Compound; Case; Theory; ¹³C isotropic hyperfine parameter a_iso [MHz]; ¹³C anisotropic hyperfine parameter b (A∥ = a + 2b) [MHz]; net spin within the atom's Voronoi cell [electrons]
beta-silicon carbide; B at the Si position next to B at the Si position (BSi–BSi), 3C polytype, charge -1, spin 1/2, about Cs symmetry, nucleus: C with 1 B at 1.67 Å and 2 Si at 1.87 Å, with the most spin; PBEsol on HSE06 geometries; 51.3; 44.1; 0.491